| compound | symmetry | method | remark | energy of formation [eV per atom] |
|---|---|---|---|---|
| Re3Ru | Imm2 | r2SCAN | - | -0.06 |
| CaRhPtGa2 intermetallic | #129 | r2SCAN | - | -0.90 |
| Y6ZnSe5 | C2/m | r2SCAN | - | -1.81 |
| A15 Zr3Au | - | HSE06 | doubtful: it includes the strain energy of another functional's geometry | -0.35 |
| Ba3Mg2In7 intermetallic | #166 | SOGGA | doubtful: it includes the strain energy of another functional's geometry | -0.40 |
| Ni3Sb2As2 | P21/c | PET-OMat-S (machine-learned potential) | - | -0.21 |
| Ba2MnCrP4O14 | P1 | r2SCAN | - | -2.73 |
| molybdenum tungsten indium oxide (MoWIn2O8) | #2 | r2SCAN | - | -2.04 |